DFT results

Calculations on Hf2Te2HF3 (Fmmm) with DFT-PBEsol yield a formation energy referenced to the P4/mmm phases of HfTeF₂ and HfTeH₂ of 8.833 meV atom⁻¹.